{"formula": "NiIn2Te4", "sg": "#82", "xc": "LAK", "density of states within about 0.4 eV of the Fermi level [states/eV per atom]": 0.748}
{"formula": "CaPtIn5", "sg": "#123", "case": "cadmium at the indium position (11-fold site), 1 of 20 replaced", "xc": "rev-vdW-DF2", "density of states within about 0.4 eV of the Fermi level [states/eV per atom]": 0.339}
{"formula": "ordered Ga0.8Al0.2Sb", "sg": "#22", "case": "germanium at the antimony position (site 3 of 3), 1 of 15 replaced", "xc": "r²SCAN", "density of states within about 0.4 eV of the Fermi level [states/eV per atom]": 0.372}
{"formula": "Sc6Ru5Sn", "sg": "#12", "case": "tungsten at the scandium position (9-fold site), 1 of 12 replaced", "xc": "r²SCAN", "density of states within about 0.4 eV of the Fermi level [states/eV per atom]": 0.395}